DFT results

(010)-oriented alpha-tin(II) sulfide surface, d<sub>slab</sub> = 8.1 Å / revPBE / EA: 3.89 eV [experiment: SnS (Pnma): electron affinity = 3.65 eV (single crystal, 300 K, XPS and IPES)]